{"compound": "Mg1 O4 Zn3", "space_group": "Pmc2₁", "system": "+3% shear strain between [010] and [001]", "method": "DFT-PBEsol", "effective mass of electrons [m₀]": 0.21}
{"compound": "Ba2RuBiO6", "space_group": "Fm-3m", "method": "hybrid DFT (HSE06)", "remark": "not the ground state", "unit cell dimension a [Å]": 8.462, "density [g/cm³]": 7.461, "average nearest-neighbour interatomic distance [Å]": 2.192}
{"compound": "Cr1 P2 Se6", "space_group": "R3", "method": "r²SCAN+rVV10", "mean atomic volume [Å3/atom]": 24.3}
{"compound": "UNi4Sn", "space_group": "F-43m", "method": "PBEsol+SOC", "remark": "doubtful", "largest local spin magnetic moment μ_spin [μ_B]": 0.011}
{"compound": "Fe3 S1 Se3", "space_group": "R3̄m", "method": "DFT-PBEsol", "remark": "doubtful; without LO-TO splitting", "ω_max(Γ) [1/cm]": 384}
{"compound": "Bi1 Na1 S2", "space_group": "I4₁/amd", "system": "-0.5% uniaxial strain along [110]", "method": "DFT (r2SCAN)", "mean atomic volume [Å3/atom]": 23.2}
{"compound": "Ga1 Pb3 Pd2", "space_group": "Fmm2", "method": "PET-OMAD-S (machine-learned potential)", "lowest zone-centre optic mode frequency (negative when imaginary) [1/cm]": 29.56}
{"compound": "Ni1 O1", "space_group": "R3̄m", "system": "-0.75% uniaxial strain along [1-100]", "method": "DFT-PBEsol", "largest local spin magnetic moment μ_spin [μ_B]": 1.287, "strain energy E_s [meV/atom]": 0.254, "tension-positive uniaxial stress [GPa]": -1.309, "measured": "unstrained Ni1 O1 (rhombohedral, R-3m): ordered moment = 2 μB (for Ni, neutron diffraction)"}
{"compound": "MoPt5Cu4", "space_group": "P4/mmm", "system": "+1% biaxial strain in the (001) plane", "method": "EAM (force field)", "mean atomic volume [Å3/atom]": 13.4}
{"compound": "La2 Lu1 O6 Sc1", "space_group": "P6̄m2", "method": "HSEsol", "theoretical energy band gap [eV]": 2.97}
{"compound": "Ni1 Se2", "space_group": "C2/m", "method": "HSE12", "theoretical energy band gap [eV]": 0.00}
{"compound": "K2 P2 Rb2 Zn1", "space_group": "R3̄m", "method": "DFT (r2SCAN)", "effective mass of electrons [m₀]": 0.29}
{"compound": "Ag2 O3 Si1", "space_group": "P2₁2₁2₁", "system": "-0.8% uniaxial strain along [010]", "method": "r²SCANh", "theoretical direct gap E_g,dir [eV]": 1.738}
{"compound": "Fe6 In2 Pb3 Sn1", "space_group": "Imm2", "system": "at 6 GPa", "method": "DFT (r2SCAN)", "remark": "not the ground state", "mean atomic volume [Å3/atom]": 18.2}
{"compound": "Al1 Ca1 Ir1 Ti1", "space_group": "P4/nmm", "system": "-1.5% biaxial strain in the (110) plane", "method": "DFT (r2SCAN)", "out-of-plane strain ε_⊥ for the (110) orientation [%]": 1.229}
{"compound": "MgLi2SiS4", "space_group": "I-42m", "method": "r²SCAN-L", "formation energy from the elements [eV atom⁻¹]": -1.30}